First-principles data

Crystal  Symmetry  Case  Theory  Result
Tm2Ni9Be8  R-3m  -  PBE  density 7.32 g/cm³; states at Fermi level 0.42 per eV per atom
DyNiB4 (dysprosium nickel boride)  Imma, no. 74  -  PBE  energy of formation -0.52 eV/atom
LaOs2Si2  I4/mmm  no spin  r2SCAN  density 10.64 g/cm³; cohesive energy 6.66 eV/atom; states at Fermi level 0.42 per eV per atom
LiIr2Al  Fm-3m  -  r2SCAN  density 13.68 g/cm³; cohesive energy 5.44 eV/atom; states at Fermi level 0.68 per eV per atom